According to DD-r²SCAN, antisite nitrogen on the silicon sublattice (N_Si) in β-Si3N4 (total magnetic moment 1 μB for q = -4 and 0 μB for q = -5) (remark: one charge is never the lowest (negative U); the same atoms are lower as another defect; an unsure charge correction; such values missed their lab check) has a relaxation energy (charge -4, from the geometry of charge -5) of 1.61 eV, a Huang Rhys factor (charge -4, from the geometry of charge -5) of 36, an effective phonon energy (charge -4, along the -4/-5 configuration coordinate) of 41 meV, a relaxation energy (charge -5, from the geometry of charge -4) of 1.39 eV, a Huang Rhys factor (charge -5, from the geometry of charge -4) of 29 and an effective phonon energy (charge -5, along the -4/-5 configuration coordinate) of 44 meV. At the r2SCAN meta-GGA level, arsenic substituting for oxygen (As_O) in monoclinic HfO2 [P21/c] (O site, CN = 4 (Hf), d_avg = 2.20 Å, M = 1 μB (q = +4), 0 μB (q = +3)) (remark: it has rearranged away from the named sites; one charge is never the lowest (negative U); such values missed their lab check) shows a relaxation energy (charge +4, from the geometry of charge +3) of 0.81 eV, a Huang Rhys factor (charge +4, from the geometry of charge +3) of 22, an effective phonon energy (charge +4, along the +4/+3 configuration coordinate) of 28 meV, a relaxation energy (charge +3, from the geometry of charge +4) of 0.87 eV, a Huang Rhys factor (charge +3, from the geometry of charge +4) of 23 and an effective phonon energy (charge +3, along the +4/+3 configuration coordinate) of 29 meV. At the DD-r²SCAN level, substitutional palladium (Pd_Si) in diamond cubic Si [Fd-3m] (total magnetic moment 0 μB for q = +2 and 1 μB for q = +1) (remark: such values missed their lab check) shows a relaxation energy (charge +2, from the geometry of charge +1) of 0.12 eV, a Huang Rhys factor (charge +2, from the geometry of charge +1) of 7.5, an effective phonon energy (charge +2, along the +2/+1 configuration coordinate) of 15 meV, a relaxation energy (charge +1, from the geometry of charge +2) of 0.13 eV, a Huang Rhys factor (charge +1, from the geometry of charge +2) of 8.1 and an effective phonon energy (charge +1, along the +2/+1 configuration coordinate) of 16 meV. According to r2SCAN meta-GGA, palladium substituting for silicon (Pd_Si) in quartz (SiO2) [P3221] (total spin moment of 2 μB in the 0 charge state and 1 μB in the -1 charge state, with a metastable structure in the 0 charge state) (remark: a lower state was found; such values missed their lab check) has a relaxation energy (charge 0, from the geometry of charge -1) of 0.90 eV, a Huang Rhys factor (charge 0, from the geometry of charge -1) of 37, an effective phonon energy (charge 0, along the 0/-1 configuration coordinate) of 16 meV, a relaxation energy (charge -1, from the geometry of charge 0) of 0.98 eV, a Huang Rhys factor (charge -1, from the geometry of charge 0) of 36 and an effective phonon energy (charge -1, along the 0/-1 configuration coordinate) of 19 meV. At the HSE06 hybrid DFT level, Cr on Si's site in 4H-SiC [P63mc] (on the quasi-cubic site of Si, net spin 3 μB at charge -1 and 4 μB at charge -2) (remark: such values missed their lab check) shows a relaxation energy (charge -1, from the geometry of charge -2) of 0.34 eV, a Huang Rhys factor (charge -1, from the geometry of charge -2) of 4.2, an effective phonon energy (charge -1, along the -1/-2 configuration coordinate) of 72 meV, a relaxation energy (charge -2, from the geometry of charge -1) of 0.33 eV, a Huang Rhys factor (charge -2, from the geometry of charge -1) of 4.2 and an effective phonon energy (charge -2, along the -1/-2 configuration coordinate) of 70 meV. According to DD-r²SCAN, Li on Ga's site next to a vacancy of N in wurtzite GaN [P63mc] (net spin 0 μB at charge +1 and 1 μB at charge 0) (remark: one charge is never the lowest (negative U); such values missed their lab check) has a relaxation energy (charge +1, from the geometry of charge 0) of 0.96 eV, a Huang Rhys factor (charge +1, from the geometry of charge 0) of 42, an effective phonon energy (charge +1, along the +1/0 configuration coordinate) of 20 meV, a relaxation energy (charge 0, from the geometry of charge +1) of 1.05 eV, a Huang Rhys factor (charge 0, from the geometry of charge +1) of 42 and an effective phonon energy (charge 0, along the +1/0 configuration coordinate) of 23 meV.